DFT results

Zr4Nb5 [P-3m1] (at the lattice parameters of Ta4Nb5) was studied in AM05, where its calculated band gap equals 0.00 eV. Within BEEF-vdW, SnSbAs2 [R3m] is found to have a density of states within about 0.2 eV of the Fermi level of 0.565 states/eV per atom and a mean Fermi velocity of 5.346 10⁵ m/s.